At the PBE+D3(BJ) level, the (100) surface of LaCu2Sn2 (P4/nmm) (6.7 Å film) (remark: doubtful) shows an electronic density of states near the Fermi level (within about 0.2 eV) of 0.507 states/eV per atom.

At the PBEsol level, ThRu$_{2}$Ge$_{2}$ (100) (I4/mmm) (slab thickness = 8.5 Å) shows an electronic density of states near the Fermi level (within about 0.2 eV) of 0.739 states/eV per atom.

At the revPBE level, the (11-20) surface of CuInO2 (P3m1) (8.6 Å film) shows an electronic density of states near the Fermi level (within about 0.2 eV) of 0.637 states/eV per atom.

According to PBE, B2 LaHg has an electronic density of states near the Fermi level (within about 0.2 eV) of 1.466 states/eV per atom and an average Fermi velocity of 3.142 10⁵ m/s.

According to WC, a thin (0001)-oriented layer of Au$_{2}$Ag (t$_{film}$ ≈ 14 Å, surface ∥ parent {111}_cubic) has an electronic density of states near the Fermi level (within about 0.2 eV) of 0.278 states/eV per atom.

At the r2SCAN level, NbS2 (I41/amd) shows an electronic density of states near the Fermi level (within about 0.2 eV) of 0.349 states/eV per atom.

According to PBE, HfWTe8 (P422) has an electronic density of states near the Fermi level (within about 0.2 eV) of 0.308 states/eV per atom, a polycrystalline shear modulus in the Voigt-Reuss-Hill approximation of 20.96 GPa, an E$_{Hill}$ of 51.92 GPa, an elastic tensor component C$_{11}$ of 76.13 GPa, an elastic tensor component C$_{12}$ of 14.96 GPa and an elastic tensor component C$_{13}$ of 8.79 GPa.

According to PBEsol, Li$_{4}$Cu$_{2}$AgAl (11-20) (R-3m) (slab thickness = 4.2 Å) has an electronic density of states near the Fermi level (within about 0.2 eV) of 0.409 states/eV per atom.

According to r2SCAN, L11 PtCu (11-20) (R-3m) (slab thickness = 9.6 Å) has an electronic density of states near the Fermi level (within about 0.2 eV) of 0.518 states/eV per atom.

According to RPBE, Sn$_{2}$AsI (11-20) (R-3m) (slab thickness = 6.4 Å) has an electronic density of states near the Fermi level (within about 0.2 eV) of 0.340 states/eV per atom.

At the r2SCAN level, TiVC$_{2}$ (110) (P4/mmm) (slab thickness = 6.3 Å) shows an electronic density of states near the Fermi level (within about 0.2 eV) of 0.302 states/eV per atom.

At the revPBE level, zirconium diphosphide (010) (Pnma) (slab thickness = 7.0 Å) shows an electronic density of states near the Fermi level (within about 0.2 eV) of 0.288 states/eV per atom.